Simulation summary

compound  space group  case  method  remark  Voronoi spin population of the atom [electrons]
hafnium oxide  Pca2₁, #29  silicon–titanium defect pair (Si_Hf–Ti_Hf), charge -3, spin 3/2, about C1 symmetry, nucleus: Hf with 7 O at 2.09 to 2.19 Å, 3.91 Å from the atom with the most spin  r²SCAN on HSE06 geometries  a state with opposed spins is lower; the ground state is unsure; the electron may be partly the host's own  0.011
3C-silicon carbide  F4̄3m, #216  phosphorus–vacancy defect pair (P_Si–V_C), 3C polytype, charge 0, spin 1/2, about Cs symmetry, nucleus: Si with 4 C at 1.87 to 1.89 Å, 3.03 Å from the atom with the most spin  r²SCAN on HSE06 geometries  -  0.020